At the DD-PBE0 on HSE06 geometries level, the Cl<sub>O</sub>–Ta<sub>Zr</sub> pair in baddeleyite (zirconium dioxide) (charge +1, spin 1/2, on the O site with 3 Zr at a mean 2.09 Å, about C1 symmetry, nucleus: Zr with 7 O at 2.05 to 2.26 Å, 3.49 Å from the atom with the most spin) (remark: hardly checked against measurements for such a metal; the isotropic part lacks core polarization) shows a ⁹¹Zr dipolar hyperfine term T (A∥ = a<sub>iso</sub> + 2T) of 0.60 MHz.
At the DFT-HSE06 level, the Ga<sub>Hf</sub>–Y<sub>Zr</sub> pair in ordered Hf<sub>0.5</sub>Zr<sub>0.5</sub>O<sub>2</sub> (Pc) (polar orthorhombic phase, Hf and Zr in alternate (001) planes, charge -1, spin 1/2, about C1 symmetry, nucleus: Zr with 7 O at 2.00 to 2.30 Å, 3.15 Å from the atom with the most spin) (remark: this charge is never the stable one; the isotropic part lacks core polarization) shows a ⁹¹Zr dipolar hyperfine term T (A∥ = a<sub>iso</sub> + 2T) of -0.10 MHz.